DFT results

[LDA] Ni3Sn in R-3m: density of states within about 0.2 eV of the Fermi level = 1.524 states/eV per atom, mean Fermi velocity = 1.726 10⁵ m/s, spin polarisation near the Fermi level = -55.61 %, largest spin moment on one atom = 0.552 μB
[revTPSS] W3Ta2N5 in Cm, +1.5% biaxial strain in the (010) plane: density of states within about 0.2 eV of the Fermi level = 0.435 states/eV per atom
[LDA] PtTaS4 in P2/m, at 3 GPa: density of states within about 0.2 eV of the Fermi level = 0.559 states/eV per atom
[SCAN] MoC in P63/mmc: density of states within about 0.2 eV of the Fermi level = 0.303 states/eV per atom
[r2SCAN+rVV10] Si4GeSn3 in Cm: density of states within about 0.2 eV of the Fermi level = 0.016 states/eV per atom
[PBE+D3(BJ)] ZrCl3 in P63/mcm, -2% biaxial strain in the (11-20) plane (remark: doubtful): density of states within about 0.2 eV of the Fermi level = 0.371 states/eV per atom
[PBEsol] NiAs-type BiPt: density of states within about 0.2 eV of the Fermi level = 0.463 states/eV per atom, mean Fermi velocity = 8.979 10⁵ m/s
[SCAN] Nb3Ta3PtAl in R3: density of states within about 0.2 eV of the Fermi level = 1.182 states/eV per atom
[PBEsol] Mo2GaC MAX phase in P63/mmc: density of states within about 0.2 eV of the Fermi level = 0.558 states/eV per atom
[LDA] PtTe in R-3m, +2% uniaxial strain along [1-100]: density of states within about 0.2 eV of the Fermi level = 0.493 states/eV per atom, mean Fermi velocity = 7.778 10⁵ m/s, energy relative to the unstrained cell = 2.319 meV/atom, uniaxial stress, positive in tension = 1.631 GPa
[r²SCAN] SnNbS4, sheet, +1.5% uniaxial strain in its plane, at right angles to a shortest lattice vector: density of states within about 0.2 eV of the Fermi level = 0.429 states/eV per atom
[r²SCAN] CrB-type CaSi, -2% uniaxial strain along [010]: density of states within about 0.2 eV of the Fermi level = 0.354 states/eV per atom, mean Fermi velocity = 3.836 10⁵ m/s
[WC] fluorite-type TiH2, +2.4% uniaxial strain along [111]: density of states within about 0.2 eV of the Fermi level = 0.508 states/eV per atom, mean Fermi velocity = 1.923 10⁵ m/s
[PBEsol] PbGe in F-43m: density of states within about 0.2 eV of the Fermi level = 0.177 states/eV per atom, mean Fermi velocity = 8.195 10⁵ m/s
[PBE+D3(BJ)] Sn2S3Te in P3m1, on the lattice of Mo2S3Te: density of states within about 0.2 eV of the Fermi level = 0.292 states/eV per atom
[LDA] Mn2Sr2O5 in P4/mmm, no spin: density of states within about 0.2 eV of the Fermi level = 0.830 states/eV per atom, energy relative to the ferromagnetic start = 431.4 meV per Mn atom
[r²SCAN] Re2YSiC in Cmcm, at 8 GPa: density of states within about 0.2 eV of the Fermi level = 0.402 states/eV per atom
[LDA] CoFe in P-6m2, +1% uniaxial strain along [0001] (remark: doubtful): density of states within about 0.2 eV of the Fermi level = 1.869 states/eV per atom, mean Fermi velocity = 2.440 10⁵ m/s, energy relative to the unstrained cell = 2.036 meV/atom, uniaxial stress, positive in tension = 5.231 GPa
[revPBE] ZnRu2Ni in P4/mmm: density of states within about 0.2 eV of the Fermi level = 1.405 states/eV per atom, mean Fermi velocity = 2.871 10⁵ m/s
[PBEsol] Sn5Ge3 in P-43m: density of states within about 0.2 eV of the Fermi level = 0.060 states/eV per atom
[optB86b-vdW] NiMn in R-3m (remark: doubtful): density of states within about 0.2 eV of the Fermi level = 1.680 states/eV per atom, mean Fermi velocity = 2.764 10⁵ m/s
[r²SCAN] VMnSr2O6 in Pmm2, on the lattice of Ba2MnVO6: density of states within about 0.2 eV of the Fermi level = 0.061 states/eV per atom, spin polarisation near the Fermi level = 100 %, largest spin moment on one atom = 3.320 μB
[WC] TiN, -1.2% uniaxial strain along [111]: density of states within about 0.2 eV of the Fermi level = 0.418 states/eV per atom, mean Fermi velocity = 7.082 10⁵ m/s
[PW91] Ta3Hf2C5 in R-3m, +0.5% uniaxial strain along [1-100]: density of states within about 0.2 eV of the Fermi level = 0.255 states/eV per atom